First-principles data

[DFT (PBEsol)] hydrogen diffusion along the CSL heterointerface of Cu(111) and Ta-terminated TaN(0001) in the WC structure, periodic interface cell with 4:3 surface cells, 30° between the lattices, TaN strain -0.6% × -0.6% (remark: the same calculation in r2SCAN missed its lab check; an idealized interface): energy of the substitutional H above the most stable state of H there = 0.65 eV, energy of the interstitial H above the most stable state of H there = 0.00 eV